DFT results

| compound | space group | case | theory | remark | Co self-force constant (same in all directions) [eV/Å²] |
|---|---|---|---|---|---|
| ZB GaAs | - | Co(i), charge +1, 2 unpaired electrons | DFT-PBEsol | - | 2.4 |
| diamond cubic Si | Fd-3m | interstitial Co, charge +1, 2 unpaired electrons | DFT-PBEsol | sensitive to a small gap between the defect's levels | 3.7 |